Simulation summary

(111) surface of β-PbF₂, reaction Pb* + NH3(g) → Pb(NH3)* at a top Pb atom (originally bonded to 7 F), periodic surface cell, 1.35 nm² in area
functional: RPBE//r2SCAN+rVV10
remark: not checked against measurements
reaction energy of the ligand's uptake: -0.36 eV

Ga vacancy near the GaN(0001)/HfO₂ interface, 1.6 Å deep in GaN from interface 2, the N-polar (000-1) face of GaN in contact with HfO₂, 4-fold N coordinated
functional: DFT-r2SCAN
remark: one site in one model; the defect moves or rebonds away from this site; includes a wider rearrangement of the stack; not converged with the cell's size; the same calculation in HSE06 missed its lab check
transition level above valence band of GaN (+4/+2): 0.37 eV

AlN (aluminum nitride), interstitial H paired with a Ca-for-Al substitution, total magnetic moment 0 μB for q = 0 and 1 μB for q = -1, metastable configuration at q = -1
functional: HISS + one-dimensional multiphonon theory with HSE06 coupling
remark: one charge is never the lowest (negative U); one vibration describes it poorly; the carrier changes its orbital on the way; from an extrapolated curve; such values missed their lab check badly, and real capture can be far faster
direct multiphonon capture cross-section at 300 K (electron capture at charge 0): 8.7e-20 cm²

C [Fd-3m], Mg on C's site next to a vacancy of C, charge -3, spin 1/2, about Ci symmetry, nucleus: C with 3 C at 1.49 to 1.51 Å and 1 Mg at 2.07 Å, with the most spin, mean of 2 alike
functional: r2SCAN on HSE06 geometries
remark: in a test radical the isotropic part was over 25% off the all-electron value
isotropic ¹³C hyperfine coupling a: 83.6 MHz
axial ¹³C hyperfine coupling b (A∥ = a + 2b): 24.1 MHz